At the DFT-r2SCAN level, tetragonal Ta₂RhAu in P4mm, No. 99 shows an electric field gradient Vzz at Au of -11.0 ×10²¹ V/m², an asymmetry parameter η of the Au EFG tensor of 0.00, a size of the Au NMR quadrupolar coupling CQ of 145 MHz and an Au NQR frequency ν_NQR (highest line) of 72.7 MHz. At the DFT-r2SCAN level, orthorhombic La₄GaN₂ in Cmcm, No. 63 shows an electric field gradient Vzz at Ga of 5.15 ×10²¹ V/m², an asymmetry parameter η of the Ga EFG tensor of 0.60, a size of the Ga NMR quadrupolar coupling CQ of 21.3 MHz, a Ga NQR frequency ν_NQR (highest line) of 11.3 MHz, an electric field gradient Vzz at N of 0.35 ×10²¹ V/m² and an asymmetry parameter η of the N EFG tensor of 0.77. According to DFT-r2SCAN, orthorhombic Hf₂IrPt₅ in Pbam, No. 55 has an electric field gradient Vzz at Ir of -5.12 ×10²¹ V/m² and an asymmetry parameter η of the Ir EFG tensor of 0.44. According to DFT-r2SCAN, monoclinic La₂PtSn₂ in C2/m, No. 12 has an electric field gradient Vzz at Pt of 13.8 ×10²¹ V/m² and an asymmetry parameter η of the Pt EFG tensor of 0.47. According to DFT-r2SCAN, monoclinic Ba₇PtAu₃ in Cm, No. 8 has an electric field gradient Vzz at Pt of 13.0 ×10²¹ V/m² and an asymmetry parameter η of the Pt EFG tensor of 0.39. According to DFT-r2SCAN, rhombohedral CaPd₄AuSn₂ in R3̄m, No. 166 has an electric field gradient Vzz at Au of -4.06 ×10²¹ V/m² and an asymmetry parameter η of the Au EFG tensor of 0.00. According to r2SCAN+rVV10, monoclinic AuGaTe₄ in C2/m, No. 12 has an electric field gradient Vzz at Au of -19.3 ×10²¹ V/m², an asymmetry parameter η of the Au EFG tensor of 0.19, a size of the Au NMR quadrupolar coupling CQ of 255 MHz and an Au NQR frequency ν_NQR (highest line) of 128 MHz. According to DFT-r2SCAN, monoclinic LaIrPdSn₂ in P2₁/m, No. 11 has an electric field gradient Vzz at Ir of 0.66 ×10²¹ V/m² and an asymmetry parameter η of the Ir EFG tensor of 0.21.